monoclinic ZrO2, complex of the O self-interstitial and a Ta-for-Zr substitution, charge 0, spin 1/2, about C1 symmetry, nucleus: Ta with 7 O at 1.94 to 2.31 Å, part of the defect, 3.73 Å from the atom with the most spin / PBEsol on HSE06 geometries (remark: transition-metal guests' couplings missed their lab check; this charge is never the stable one; the PAW potential made test molecules' isotropic parts too large; the isotropic part lacks core polarization) / isotropic hyperfine coupling constant of ¹⁸¹Ta: -0.82 MHz
the gas-phase reaction Pt(CO)3(PF3) → Pt(CO)2(PF3) + CO / a collision-limit estimate on r2SCAN-D4//PBE0-D3(BJ) (remark: not checked against measurements) / log10(k∞,max/s⁻¹) at 200 °C: 9.0 / log10(k∞,max/s⁻¹) at 300 °C: 10.6 / log10(k∞,max/s⁻¹) at 400 °C: 11.8
CH3 on Al/Rh-terminated RhAl(110) in the presence of preadsorbed chlorine (5.9 × 10¹⁴ atoms/cm²), surface cell area 1.01 nm² / rev-vdW-DF2 (remark: this method missed its lab check on clean surfaces) / adsorption energy E_ads (negative = bound): -1.58 eV / change in E_ads with respect to the pristine surface (positive = less strongly bound): 0.35 eV
amorphous Ga-Zn oxide (Ga:Zn = 2:1), Ga atom (bonded to 4 O; 3.61 Å from the defect) at interstitial H (charge -1; as a hydroxyl; nearest metals Ga at 2.4 Å, Ga at 2.5 Å, Ga at 2.6 Å, Ga at 2.8 Å and Zn at 3.0 Å) / LAK on r2SCAN geometries (remark: such values missed their lab check; a learned potential made the glass; metals trap two of the electrons; includes a lasting rearrangement of the glass) / ⁷¹Ga quadrupole coupling constant (C_Q): -16.2 MHz
GeH(GeH3)(SiH3)-GeH3 SiGe cluster model with its Ge-Ge bond oxidized by peroxyacetic acid in aqueous solution, one-step oxidation pathway at c_etchant = 1 M, model with 3 additional explicit H₂O / r2SCAN-D4/SMD//B3LYP-D4 (remark: this method missed its lab check) / ΔG‡ relative to separated reactants for 2 Ge-O bonds forming, Ge-Ge bond breaking, O-O bond breaking and H transfer, 25 °C: 92.1 kJ mol⁻¹
scission of surface-bound Hf(NH)F into surface-bound HfF and NH on the Hf/N termination of HfN(100) / harmonic transition-state theory on r2SCAN+rVV10//rev-vdW-DF2 (remark: the same calculation in rev-vdW-DF2 missed its lab check on barriers; the saddle has no imaginary mode on a rigid slab) / log10 of the forward rate constant in s⁻¹ at 200 °C: -16.0 / log10 of the forward rate constant in s⁻¹ at 300 °C: -10.9 / log10 of the forward rate constant in s⁻¹ at 400 °C: -7.3 / log10 of the reverse reaction rate per site in s⁻¹ at unit coverages and 300 °C: 7.9
[Co(NO3)3(H2O)3]⁻ in aqueous solution, octahedral, quartet, ligand bound by 3 O; ligand, in any protonation state: nitrate / B3LYP-D4/C-PCM with no outer waters / largest harmonic vibrational wave number ν̃: 3802 cm⁻¹
perovskite BaTiO3 with 1 Zn for Ba in 8 formula units, stress-free, space group P4mm, pseudocubic axes a ≤ b ≤ c / PBEsol on r2SCAN+rVV10 geometries (remark: not checked against measurements) / mean Ba Born charge Z* parallel to a: 2.74 e / mean Born effective charge Z*_bb of Ba: 2.74 e / mean cc component of the Born effective charge tensor of Ba: 2.89 e / mean Zn Born charge Z* parallel to a: 2.52 e / mean Born effective charge Z*_bb of Zn: 2.52 e / mean cc component of the Born effective charge tensor of Zn: 1.74 e
Zn on Al's site near the interface of amorphous Al2O3 on amorphous In3GaZn2O8, 0.3 Å into the amorphous In3GaZn2O8 from interface 1, at a site bonded to 5 O / TASK (remark: one site in one model; involves a charge at which the stack's own anions bond to each other; not converged with the cell's size; the same calculation in HSE06 missed its lab check) / effective correlation energy U_eff at charge state 0: 0.38 eV
clean SnO2(110) surface of rutile, reaction Hf(NMe2)4 → Hf(NMe2)3* + NMe2* (dissociative adsorption), 1.29 nm² surface cell / HSE06-D3(BJ)//r2SCAN+rVV10 (remark: not checked against measurements; an electron probably moves on adsorption; charge probably enters the slab's conduction band, so it's sensitive to the k-mesh and method; its electronic state is in doubt; sensitive to the slab's thickness; the surface has already gained unpaired spins) / energy of adsorption before reaction, with negative values for bound states: -4.34 eV
bare (100)-oriented MgO surface, one impact of a neutral 50 eV Ar atom, incident along the normal, on a line that passes 1.09 Å from O at the top and 1.11 Å from Mg at the top, slab at 0 K, at the moment of the greatest force on the projectile / PBEsol on r2SCAN geometries (remark: not checked against measurements; one trajectory, not a mean) / potential energy referenced to the undisturbed surface and a distant projectile: 18.46 eV
4H-SiC, complex of O at an interstitial site and the C self-interstitial, spin-polarized, total moment 1 μB at charge state +1 and 0 μB at charge state 0 / r²SCAN (remark: from an extrapolated curve; such barriers missed their lab check, and real ones can be far lower) / hole capture barrier E_b (classical, CCD, initial charge state q = 0): 0.32 eV
bare Co(0001), surface Co atom (bonded to 9 Co, and to Si and Br of the adsorbate; 0.2 Å above the adsorbate-free surface's top heavy atom) beside reacted SiBr4 (split into BrSi (on Co) and 3 × Br (on Co)), coverage 1.19 per nm² / r2SCAN+rVV10 (remark: other products may be lower) / shortest Co-Co bond distance: 2.44 Å / Co-Co bond length (max): 2.58 Å / bond length between surface Co and adsorbate Si: 2.49 Å / bond length between surface Co and adsorbate Br: 2.52 Å
α-cristobalite SiO2(101) with a single-silanol density of 4.9 nm⁻², reaction O-AlH2(NEtMe2)* + NH3 → O-AlH(NH2)(NEtMe2)* + H2 (co-reactant's ligand exchange; following O-H* + AlH3(NEtMe2) → O-AlH2(NEtMe2)* + H2; the grafted Al is bonded to one O of the surface), 1.63 nm² supercell / transition-state theory on HSE06-D3(BJ)//r2SCAN+rVV10 (remark: r2SCAN+rVV10 missed its lab check on barriers; a lower path may exist) / log10 of the pseudo-first-order rate constant (s⁻¹) for reaction of a free site with the gas at 1 Torr and 100 °C: 1.5 / log10 of the pseudo-first-order rate constant (s⁻¹) for reaction of a free site with the gas at 1 Torr and 200 °C: 1.5 / log10 of the pseudo-first-order rate constant (s⁻¹) for reaction of a free site with the gas at 1 Torr and 300 °C: 1.6 / log10 of the pseudo-first-order rate constant (s⁻¹) for reaction of a free site with the gas at 1 Torr and 400 °C: 1.7 / log10(k/s⁻¹) from the adsorbed state at 100 °C: 3.6 / log10(k/s⁻¹) from the adsorbed state at 200 °C: 5.3
HfF4(100) facet, ligand transfer F* + AlCl(CH3)2 → CH3* + AlFCl(CH3), which hands CH3 to a top Hf atom (originally bonded to 6 F; already with 2 CH3 in place of as many F), 1.52 nm² surface cell / RPBE//r2SCAN+rVV10 (remark: r2SCAN+rVV10 missed its lab check on barriers; a lower path may exist; other bonds change too; the barrier may be largely the molecule's release from another site; the product has a lower form) / overall barrier including desorption (largest rise from any state to a later one): 2.40 eV
Rh in place of one Ni atom 1.4 Å below the Al-terminated NiAl(100) surface / BEEF-vdW on rescaled rev-vdW-DF2 geometries (remark: the same calculation in rev-vdW-DF2 missed its lab check on pure metals; the clean slab may be magnetic) / formation energy of substitutional Rh on the Ni site, referenced to solid Rh and ferromagnetic solid Ni: -0.74 eV
H-Ge(111) surface with each top Ge atom singly terminated, etch step (*Ge)GeF3 + HCl(g) → *GeH + GeClF3(g) (HCl breaking the last Ge-Ge back bond; once the site has reacted with 2 HF), 1.25 nm² surface cell / HSE06-D3(BJ)//r2SCAN+rVV10 (remark: r2SCAN+rVV10 missed its lab check on barriers; its electronic state is in doubt) / energy barrier from the adsorbed reactants to the transition state: 2.14 eV / energy of the transition state with respect to the infinitely separated reactants: 1.80 eV
held-flat layered hexagonal Al0.67Sc0.33N with As on the anion site at 4.17% occupancy, no applied stress, one SQS realization with cell contents Al32Sc16N46As2 / GGA-PBEsol (remark: not checked against measurements) / energy difference from the wurtzite phase, E − E_wurtzite: 107.8 meV per formula unit
zinc-blende InP, Bi-for-In substitution, spin-polarized, total moment 0 μB at charge state +2 and 1 μB at charge state +1 / HSE (remark: such energies were too low in their lab check) / vertical PL energy, conduction band electron captured by the defect at q = +2: 0.84 eV / vertical optical transition energy for electron ionization at q = +1: 1.25 eV / vertical emission energy for radiative hole capture at charge state +1: 0.10 eV / vertical photoionization energy for hole emission from charge state +2: 0.51 eV
bimolecular gas-phase exchange MoH(O)2Br + BH3 → MoH2(O)2 + BH2Br / collision-limit rate theory on CCSD(T)//ωB97X-D3(BJ) (remark: not checked against measurements; no saddle was found, and the real rate may be far lower; the pair may be trapped as a complex) / upper-bound log₁₀[k_∞(100 °C)/(cm³ molec⁻¹ s⁻¹)]: -19.1 / upper-bound log₁₀[k_∞(200 °C)/(cm³ molec⁻¹ s⁻¹)]: -17.0 / upper-bound log₁₀[k_∞(300 °C)/(cm³ molec⁻¹ s⁻¹)]: -15.6 / upper-bound log₁₀[k_∞(400 °C)/(cm³ molec⁻¹ s⁻¹)]: -14.6
gas-phase reaction LaCp2(NHMe) → LaCp2 + NHMe / a collision-limit estimate on PBE0-D3(BJ) (remark: not checked against measurements) / log10(k∞,max/s⁻¹) at 200 °C: -18.8 / log10(k∞,max/s⁻¹) at 300 °C: -12.1 / log10(k∞,max/s⁻¹) at 400 °C: -7.5
polar o-ZrO2 with 6.25% of the cations replaced by Er and 1.56% of the O sites left vacant as compensation, (001) film, ε_xx = ε_yy = 0%, single SQS cell (Zr30Er2O63), lowest unconstrained switching pathway found, 32 f.u. switched / GGA-PBEsol (remark: not checked against measurements) / polarization switching barrier: 27.7 meV per formula unit
diamond (111) (H-terminated apart from the reacting site), reaction H2O(g) → OH* + H* (dissociative adsorption) at two neighbouring top atoms (bare C and bare C), 0.88 nm² surface cell / RPBE//r2SCAN+rVV10 (remark: not checked against measurements; a structure isn't fully relaxed; its electronic state is in doubt) / energy of adsorption before reaction, with negative values for bound states: -0.08 eV / reaction energy with the separated reactants as the zero of energy, to the product: -2.70 eV
monoclinic Ga2O3, Cd-for-Ga substitution, Ga sublattice position coordinated by 6 O atoms, mean separation 2.00 Å, total spin magnetization 2 μB (charge state +1), 1 μB (charge state 0) / DD-r2SCAN (remark: the host also self-traps holes; such values missed their lab check) / vertical emission energy for radiative hole capture at charge state 0: 0.38 eV / vertical photoionization energy for hole emission from charge state +1: 2.59 eV